Formula	Symmetry	Functional	Resistivity times mean free path along worst axis [×10⁻¹⁶ Ω m²]
Au2 Ba3 In3	Cmcm, #63	r2SCAN meta-GGA	33.1